Simulation summary

1. NiAs-type IrSb, (10$\bar{1}$0) face: DFT (PBEsol) work function φ 4.78 eV